Formula  Symmetry  Method  b-axis hole effective mass [m_e]  mh* at 21° from [101] [m_e]  mh* at 5° from [10−1] [m_e]
Au1 O4 Sb1  C2/c  r²SCAN  5.6  7.7  11